Simulation summary

| Crystal | Case | Theory | Remark | Result |
|---|---|---|---|---|
| V_O with added N near the a-HfO2/a-In2O3 interface | 1.3 Å into the amorphous In2O3 from interface 1 | HISS | one site in one model; a nearby site is lower; a lower state of another sort isn't counted; a lower structure may be missing; the defect moves or rebonds away from this site; includes a wider rearrangement of the stack; an unsure charge correction; not checked against measurements | binding energy of N relative to a free N atom (positive if bound), Fermi level at the CBM of amorphous In2O3 2.65 eV |
| model 2 of the a-HfO2/a-SiO2 interface with a nearby O vacancy and added N | 0.3 Å into the amorphous HfO2 from interface 1 | hybrid DFT (HSE06) | one site in one model; a lower structure may be missing; not checked against measurements | detachment energy of nitrogen as a free atom, with the charge state staying at +2 1.92 eV; binding energy of N relative to a free N atom (positive if bound), Fermi level at midgap of amorphous HfO2 4.28 eV |
| V_O with added N near the a-HfO2/a-InGaZn4O7 interface | 0.2 Å into the amorphous HfO2 from interface 1 | hybrid DFT (HSE06) | one site in one model; the defect moves or rebonds away from this site; a lower structure may be missing; includes a wider rearrangement of the stack; not checked against measurements | detachment energy of nitrogen as a free atom, with the charge state staying at +2 2.19 eV; binding energy of N relative to a free N atom (positive if bound), Fermi level at the CBM of amorphous InGaZn4O7 2.27 eV |